1. Co2AlPb2 (P-3m1): MS0 density of states within about 0.2 eV of the Fermi level 0.689 states/eV per atom
2. Ge3 Ni2 Rh1 Sc3 (Amm2), +4.5% shear deformation between [001] and [010]: r²SCAN mean distance to the nearest neighbour 2.557 Å, shortest distance from Sc to its first shell of neighbours 2.714 Å, longest distance from Sc to its first shell of neighbours 3.437 Å